Computed values

## amorphous InGaZnO4, O atom (bonded to 1 In, 1 Ga and 1 Zn; 2.68 Å from the defect) at interstitial H (charge +1; as a hydroxyl; nearest metals Zn at 2.3 Å, Zn at 2.5 Å, In at 2.5 Å, In at 2.6 Å and In at 2.8 Å)
r2SCAN results
remark: not checked against measurements; a learned potential made the glass; without the cell's charged background, about 0.2 eV higher per unit of positive charge; with the core hole its sign may differ
ΔEB(O 1s, initial state) with respect to the pristine-film O average: -0.31 eV
change in the atom's initial-state O 1s binding energy on introducing the defect: 0.02 eV

## amorphous In-Ga oxide (In:Ga = 1:1), O atom (bonded to 1 In and 2 Ga at 1.80 to 2.09 Å), defect-free, quenched sample 1
r²SCAN with semicore states results
remark: such values missed their lab check; a learned potential made the glass
¹⁷O C_Q: 2.96 MHz

## OH-functionalized amorphous SiO2 (4.1 groups/nm²), reaction O-H* + SiH2I2 → O-SiHI2* + H2 (first ligand exchange), 1.45 nm² cell
r²SCAN+rVV10 results
remark: one patch of a glass that a learned potential made
ZPVE correction to ΔE‡ referenced to the adsorbed reactants: -0.11 eV
zero-point energy of the transition state relative to that of the isolated reactants: -0.10 eV
zero-point correction to the adsorption energy of the unreacted molecule: 0.01 eV
ZPE(separated products) − ZPE(separated reactants): -0.22 eV

## a free-standing (010) film of 5 cation layers cut from polar orthorhombic (Pca21) HfO2, polar axis c, bare
r²SCAN+rVV10 results
remark: not checked against measurements; it may have no barrier to the lower form; only metastable
effective co-ordination number of cation layer 1, counting inwards from the face whose vacuum level is higher: 5.4
effective co-ordination number of cation layer 2, counting inwards from the face whose vacuum level is higher: 6.8
effective co-ordination number of cation layer 3, counting inwards from the face whose vacuum level is higher: 6.2
effective co-ordination number of cation layer 4, counting inwards from the face whose vacuum level is higher: 6.4
effective co-ordination number of cation layer 5, counting inwards from the face whose vacuum level is higher: 5.0

## c-silicon, complex formed by B at a substitutional site and Cr in an interstitial position, charge 0, spin 5/2, about C3v symmetry, nucleus: Si with 4 Si at 2.34 to 2.36 Å, 4.81 Å from the atom with the most spin, mean of 3 alike
HSE06 results
remark: the isotropic part lacks core polarization
eigenvalue of A(²⁹Si) closest to zero: -4.10 MHz
median-magnitude eigenvalue of A(²⁹Si): -4.16 MHz
²⁹Si HF tensor principal value Aii (largest in magnitude): -5.03 MHz

## thermal ALD of IrSi on Si-terminated IrSi(011) (axes b < a < c) from Ir(CH2CHCH2)(CO)3, then SiH3CH3, doses: 10 Pa for 2 s then 100 Pa for 10 s, with 5 s purges
a mean-field microkinetic model on rev-vdW-DF2 (worse than guessing on published processes) results
remark: this model missed its lab check; growth from the precursor alone may be false; the model has no sink for the precursor's carbon, so any that stays limits growth; no growth of IrSi, with solid C favoured; that may be false, as this functional puts deposition too far uphill; not yet steady
net growth per cycle of iridium at a deposition temperature of 100 °C: 0.00 atoms/nm²
net growth per cycle of silicon at a deposition temperature of 100 °C: 0.00 atoms/nm²

## CsCl-type ScAl with its (110) face coated by a thin layer of melt-quenched TiN, layer of 44 atoms per nm², mean of 2 samples, 128 Å² surface cell
r2SCAN results
remark: a learned potential made the layer; the bare face reconstructs in this cell
mean Al-N bond length between added atoms and substrate: 1.98 Å
mean Al-Ti bond length between added atoms and substrate: 2.88 Å
mean Sc-N bond length between added atoms and substrate: 2.22 Å
mean Sc-Ti bond length between added atoms and substrate: 3.08 Å

## gaseous InEt2
ωB97M-V//PBE0-D3(BJ) results
multiplicity of the most stable spin state: 2

## N dangling bond (backed by two Si) near the interface of Si3N4 on Si(001), 0.0 Å into the Si from interface 2, total charge +1, reaction: among the atoms of N-H + H in a bond of the channel, a step that breaks Si-H and Si-H and forms Si-Si and N-H
HISS results
remark: one path at one site in one model; the reactants have a lower arrangement; the same calculation in HSE06 missed its lab check
ΔEIS relative to a lone neutral dangling bond, H2 gas and a hole at Ev of Si: -2.61 eV

## the reaction TiBr4* + H* → TiBr3* + HBr* on Si/Ti-terminated C54-TiSi2(131) (axes a < b < c)
harmonic transition-state theory on r²SCAN+rVV10//rev-vdW-DF2 results
remark: the same calculation in rev-vdW-DF2 missed its lab check on barriers; probably too high; only an estimate, as no saddle converged
log10 of the forward reaction rate per site in s⁻¹ at unit coverages and 200 °C: 0.3
log10 of the forward reaction rate per site in s⁻¹ at unit coverages and 300 °C: 2.8
log10 of the forward reaction rate per site in s⁻¹ at unit coverages and 400 °C: 4.7
log10 of the site-normalized backward rate constant in s⁻¹ at unit coverages, 300 °C: 13.1

## ruthenium metal (Ru) (P63/mmc), free-standing 2.99 nm thick (0001) film, 14 atomic layers, with 7.9 N atoms/nm² adsorbed in an ordered layer on the top face, 300 K, current along [11-20]
r2SCAN results
remark: not checked against measurements
ballistic conductance per unit width: 49.1 G₀/nm
ballistic electrical conductance divided by cross-section area: 1.27 ×10¹⁵ S/m²
ballistic conductance per area normalized to the bulk value: 0.873
conductivity relative to bulk at the same constant relaxation time: 0.655
ballistic conductance normalized to the clean-film value in the same crystallographic direction: 0.847

## gaseous diisopropyltellurium (Te(iPr)2), C atom (bonded to 3 H and C; one of 4 alike), isolated molecule
PBEsol ΔSCF on r²SCAN+rVV10 geometries results
remark: its lab check passed, but lacked some of these elements
C 1s binding energy (referenced to the vacuum level, calibrated to one measured line): 290.47 eV
C 1s binding energy shift relative to C bonded to 4 H in gas-phase CH4: -0.37 eV

## α-silicon nitride, La at the Si position, on the 6c site with 4 N neighbours at a mean 1.74 Å
r2SCAN results
remark: this charge state isn't settled
Bader charge of the La atom in charge state +3: 2.01 e
Bader charge of the La atom in charge state +2: 2.00 e
Bader charge of the La atom in charge state -1: 1.96 e
Bader charge of the La atom in charge state -2: 1.59 e

## indium zinc oxide (amorphous, 1 In per 3 Zn), Zn atom (bonded to 4 O at 1.93 to 2.06 Å), defect-free, quenched sample 2
r2SCAN results
remark: such values missed their lab check; a learned potential made the glass
⁶⁷Zn quadrupolar coupling constant C_Q: 12.7 MHz
electric field gradient asymmetry parameter: 0.73

## Mg at the Σ11 (332)[1-10] symmetric tilt grain boundary in bcc Mo, substituting for Mo 3.8 Å from the boundary plane, one solute atom per 0.93 nm²
r2SCAN results
remark: this method missed its lab check
segregation energy relative to a substitutional site in bulk Mo (negative = favorable segregation): 0.02 eV

## decomposition of surface-bound CH2CH2I to surface-bound CH2CHI and hydrogen adatom on Ir(111)
RPBE//rev-vdW-DF2 results
intrinsic activation energy of the surface step, from the adsorbed reactant: 1.35 eV